First-principles data

ThGaTe(001) surface (P4/nmm, #129) | r2SCAN+rVV10 | surface energy 0.57 J/m2
L10 AuCu(001) surface | PBE | surface energy 1.22 J/m2